Simulation summary

Q: What does transition-state theory on HSE06-D3(BJ)//r2SCAN+rVV10 give for NH3 adsorbed on a full inhibitor layer of bis(dimethylamino)dimethylsilane (bound by SiMe2(NMe2)2 + H* → SiC4H12N* + C2H7N; 2.1 per nm²) on OH-terminated amorphous SiO2 (4.1 OH nm⁻²) (in-plane cell area 1.45 nm²) (remark: r2SCAN+rVV10 missed its lab check on layers' densities and losses; one patch of a glass that a learned potential made; the slab has a lower form)?
A: The lg(k_des/s⁻¹), molecular desorption, T = 150 °C is 12.8.